We ran LAK on Cr substituting for W in a sheet of WSSe (8.33% Cr) (remark: doubtful) and found that its VBM depth below vacuum is 5.18 eV.

We ran WC on Ti5Ni2PdSi8 (Pm) and found that its DOS within ~0.4 eV of EF is 0.453 states/eV per atom.

When the (100) MnP-type NiSi surface (Pnma, no. 62) (10.2 Å film) is calculated with DFT (PBEsol), the specific surface energy is 2.42 J/m².

We ran PET-OMat-S (machine-learned potential) on orthorhombic Al2Mg (Cmmm, no. 65) and found that its volume is 18.3 Å3/atom.

When substitutional O on the N site (O_N) (site 1 of 4) in trigonal Ti2HfN3 (P-3m1, no. 164) (16.7% O) is calculated with PW91, the DOS within ~0.4 eV of EF is 0.412 states/eV per atom.

We ran MACE-MPA-0 (machine-learned potential) on substitutional Si on the As site (Si_As) in rhombohedral Tl3AsS3 (R3m, no. 160) (1 in 4) and found that its energy of substitution is -0.52 eV.

When a neutral Sn vacancy (V_Sn) in half-Heusler SnMnAu (24-atom cell, from the pure elements) is calculated with DFT (PBEsol), the defect formation energy is 2.80 eV.

When the (11-20) hexagonal Cd2Th surface (P6/mmm, no. 191) (10.0 Å film) is calculated with r2SCAN meta-GGA, the specific surface energy is 1.05 J/m².

When a (010)-oriented film of NiPtGe2 (about 11 Å thick (on the ordered crystal's own axes)) is calculated with DFT (PBE), the cell length a is 3.649 Å, the cell parameter along the b axis is 6.063 Å, the mean distance to the closest neighbouring atom is 2.448 Å and the vertical height h between the lowest and highest atoms is 10.33 Å.

When substitutional Se on the F site (Se_F) in LiF (1 in 16) is calculated with DFT (PBEsol), the energy of substitution is 7.87 eV.

We ran DFT (PBE) on hexagonal ordered Sn0.5Si0.5C (P63mc, no. 186) and found that its stiffness matrix element C13 is 56.18 GPa, its stiffness matrix element C33 is 386.0 GPa and its stiffness matrix element C44 is 97.75 GPa.

We ran DFT (PBEsol) on vacancy-ordered double perovskite SnRb2Cl6 (Fm-3m, no. 225) and found that its bulk modulus B0 is 13 GPa.

When the (100) tetragonal MoTaN surface (P4/nmm, no. 129) (4.6 Å film) is calculated with DFT (PBE), the calculated bandgap is 0.00 eV.

We ran DFT (PBEsol) on the (11-20) rhombohedral AlGaNAs surface (R3m, no. 160) (3.6 Å film) and found that its VBM depth below vacuum is 5.64 eV.

We ran DFT (PBEsol) on substitutional Ge on the Si site (Ge_Si) in tetragonal CoSi2 (I4/mmm, no. 139) (under +1% of biaxial strain in the (001) plane, 1 in 16) and found that its DOS within ~0.4 eV of EF is 0.359 states/eV per atom.

When a (0001)-oriented film of Cu2Co (about 13 Å thick ({111} on the underlying cubic axes), with Au for the outermost Cu) is calculated with DFT-LDA, the DOS within ~0.2 eV of EF is 0.991 states/eV per atom, the spin polarization ratio near the Fermi energy is -70.05 % and the max. atomic spin moment ms is 1.625 μB.